With r²SCAN, we obtain for tetragonal NpP2 [I4mm] a total magnetic moment per atom of 0.0 μ_B/atom. With r2SCAN+D4, we obtain for cubic Bi3RhLi [I23] a total magnetic moment per atom of 0.0 μ_B/atom. With PBE, we obtain for hexagonal CaNaP [P-62m] a total magnetic moment per atom of 0.0 μ_B/atom. With r²SCAN, we obtain for cubic BiHgSrRb [F-43m] a total magnetic moment per atom of 0.0 μ_B/atom.